DFT results

## TiRuPtAl [P4mm, tetragonal]
PET-OMat-S (machine-learned potential) results
B0: 196 GPa

## Cs2KInF4 [Cm, monoclinic]
PET-MAD-S 1.6+D3(BJ) (machine-learned potential) results
B0: 21 GPa

## MgHgPb2P4 [I-4, tetragonal]
GGA-PBEsol results
B0: 55 GPa

## Ni2CuAl3 [P4/mmm, tetragonal]
SevenNet-l3i5 (machine-learned potential) results
B0: 151 GPa